{"formula": "orthorhombic HfO2", "sg": "Pca2_1", "case": "Ti dopant on a Hf site, charge +1, spin 1/2, about C1 symmetry, nucleus: Ti with 7 O at 1.89 to 2.26 Å, part of the defect, 2.14 Å from the atom with the most spin", "xc": "DD-PBE0 on HSE06 geometries", "remark": "transition-metal guests' couplings missed their lab check; a lower, rearranged state exists; much of the isotropic part may be the PAW potential's error; the electron may be partly the host's own; the orbital term is left out, and may be large", "A_iso(⁴⁷Ti) [MHz]": 3.34}
{"formula": "anatase TiO2", "sg": "I41/amd", "case": "Cr on Ti's site, charge 0, spin 1, about C2v symmetry, nucleus: Ti with 6 O at 1.86 to 2.04 Å, 3.02 Å from the atom with the most spin, mean of 2 alike", "xc": "PBEsol on HSE06 geometries", "remark": "hardly checked against measurements for such a metal", "A_iso(⁴⁷Ti) [MHz]": -3.50, "A_dip(⁴⁷Ti) (A∥ = A_iso + 2A_dip) [MHz]": -0.35}
{"formula": "tetragonal SrTiO3", "sg": "I4/mcm", "case": "Pt dopant on a Ti site, charge -1, spin 1/2, about C1 symmetry, nucleus: Ti with 6 O at 1.79 to 2.03 Å, 3.93 Å from the atom with the most spin", "xc": "DD-PBE0 on HSE06 geometries", "remark": "hardly checked against measurements for such a metal; some of the distortion may be the host's own", "A_iso(⁴⁷Ti) [MHz]": -8.59, "A_dip(⁴⁷Ti) (A∥ = A_iso + 2A_dip) [MHz]": -1.82}